OFR2 run on orthorhombic Mn-Co compound Mn3Co5 (space group Pmm2), +4.5% biaxial strain in the (001) plane (remark: doubtful) finished: DOS near EF (about ±0.2 eV) = 1.256 states/eV per atom, spin polarization around the Fermi energy = 0.71 %, maximum local spin moment = 2.139 Bohr magnetons
DFT (LDA) run on TaS2, sheet finished: DOS near EF (about ±0.2 eV) = 0.565 states/eV per atom
DFT (r2SCAN) run on tetragonal Sr2RuSe4 (strontium ruthenium selenide) (space group I4/mmm) finished: DOS near EF (about ±0.2 eV) = 0.764 states/eV per atom
DFT (r2SCAN) run on orthorhombic CoNi3S2Se2 (space group Cmm2) finished: DOS near EF (about ±0.2 eV) = 0.607 states/eV per atom, spin polarization around the Fermi energy = 47.21 %, maximum local spin moment = 1.547 Bohr magnetons
GAM run on FeIr4In3 (space group P4/mmm) (remark: doubtful: it relaxed to a cell whose proportions differ from the given one's by over 8%) finished: DOS near EF (about ±0.2 eV) = 0.577 states/eV per atom, spin polarization around the Fermi energy = -43.65 %, maximum local spin moment = 3.423 Bohr magnetons
MS-PBEl run on tetragonal Fe-Nb-Ga compound FeNb2Ga2 (space group P4/mbm) finished: DOS near EF (about ±0.2 eV) = 0.458 states/eV per atom, spin polarization around the Fermi energy = 6.79 %, maximum local spin moment = 2.456 Bohr magnetons
hybrid DFT (HSE06) run on trigonal Ca2YSe3 (calcium yttrium selenide) (space group P-3m1), on the lattice of Ca2YS3 finished: DOS near EF (about ±0.2 eV) = 0.186 states/eV per atom, GH = 52.38 GPa, VRH-averaged elastic modulus E = 133.6 GPa, elastic tensor component C11 = 166.4 GPa, elastic tensor component C12 = 53.38 GPa, elastic tensor component C13 = 77.66 GPa
hybrid DFT (HSE06) run on orthorhombic GeNb2Si2Ti3Zr (space group Amm2) finished: DOS near EF (about ±0.2 eV) = 0.242 states/eV per atom
DFT-PBEsol run on trigonal Sc6N (scandium nitride) (space group P-31m) finished: DOS near EF (about ±0.2 eV) = 1.615 states/eV per atom
hybrid DFT (HSE06) run on rhombohedral Pd-Cu-Sn compound Pd2CuSn4 (space group R-3m), +2% biaxial strain in the (11-20) plane finished: DOS near EF (about ±0.2 eV) = 0.295 states/eV per atom, E_strain = 5.966 meV atom⁻¹, mean in-plane stress (negative in compression) = 2.227 GPa
MS-PBEl run on NbRh4Al (space group F-43m), on the lattice of NbCo4Al finished: DOS near EF (about ±0.2 eV) = 0.684 states/eV per atom
r²SCAN+SOC run on TiS (space group P63/mmc) finished: DOS near EF (about ±0.2 eV) = 0.629 states/eV per atom